{"formula": "La2Cu3Au", "sg": "Fmmm", "xc": "DFT (r2SCAN)", "shear modulus of elasticity [GPa]": 18.2, "elastic modulus [GPa]": 50.7, "Poisson coefficient": 0.39, "density ρ [g/cm^3]": 8.50, "B [GPa]": 73.9, "elastic anisotropy index Aᵁ": 0.36}